| crystal | space group | case | functional | remark | result |
|---|---|---|---|---|---|
| MnNiSn4 | P4/mmm, No. 123 | - | PET-OMat-S (machine-learned potential) | not the ground state | frequency of the lowest Γ-point optical mode (negative values denote imaginary frequencies) 25.76 cm-1 |
| manganese diphosphide | P6/mmm, No. 191 | - | PBEsol+DMFT | not the ground state | highest long-lived on-site d-electron moment in the paramagnetic (PM) phase 3.038 μB; maximum instantaneous local moment of a d shell 3.309 μB |
| ordered GaP0.4As0.6 | I-4m2, No. 119 | - | DFT-r2SCAN | - | average volume per atom 21.7 Å³/atom |
| ZnGaAlO4 | I-4, No. 82 | - | optB86b-vdW | - | calculated lowest direct band-gap energy E_dir 2.944 eV |
| NiAgRh3 | Cm, No. 8 | - | DFT-r2SCAN | - | total magnetic moment per atom 0.33 μB/atom |
| In5AlN3As3 | P3m1, No. 156 | in the unit cell of In5AlN3P3 | DFT-HSE06 | - | density of states within about 0.4 eV of the Fermi energy 0.056 states/eV per atom |
| PtCo4Pd | P3m1, No. 156 | - | EAM (force field) | - | frequency of the lowest Γ-point optical mode (negative values denote imaginary frequencies) 52.69 cm-1 |
| CsRbCu6Se4 | Cm, No. 8 | - | DFT-HSE06 | - | calculated lowest direct band-gap energy E_dir 1.099 eV |
| B20-type manganese monogermanide | - | -2% biaxial strain parallel to (111) | SevenNet-0 (machine-learned potential) | - | strain energy per atom 5.989 meV atom⁻¹; mean in-plane stress σ_∥ (positive = tensile) -3.627 GPa |
| Zr3Co4Ge4 | Immm, No. 71 | - | DFT-PBEsol | - | formation energy -0.70 eV atom⁻¹ |
| Sb2As2Se3Te3 | R3m, No. 160 | - | MACE-MPA-0+D3(BJ) (machine-learned potential) | - | bulk modulus K 33 GPa |
| C5As4 | R3c, No. 161 | - | PET-MAD-S 1.6+D3(BJ) (machine-learned potential) | without LO-TO splitting | highest-frequency Γ mode without LO–TO splitting 1458 cm-1 |